DFT results

[OFR2] trigonal PtSe₈SnTa₂ [P3m1], neutral Ta-site vacancy (V_Ta) (site 1 of 2), 36-site supercell, all Δμ = 0 relative to the elemental phases (remark: doubtful: it includes the strain energy of another functional's geometry): formation energy = 3.18 eV